First-principles data

PBE+D3 predicts that triclinic Cd$_{8}$Zn$_{4}$SeS$_{7}$Te$_{4}$ (P1, #1) (remark: doubtful: it includes the strain energy of another functional's geometry) has an energy of mixing from Cd2ZnSe2Te and Cd2ZnS2Te in the Cm structure of -3.265 meV/atom.
WC gives a (100) slab of Pd$_{2}$Ni$_{3}$ (approximately 7 Å thick, {211} in cubic notation, with gold replacing the outermost palladium) a density of states within about 0.2 eV of the Fermi level of 1.629 states/eV per atom, a spin polarisation near the Fermi level of -78.33 % and a largest spin moment on one atom of 0.759 μB.